DFT results

HSE06 hybrid DFT predicts that SrTiO2Se (Pmm2) (under 5 GPa pressure) has a theoretical band gap of 2.3 eV.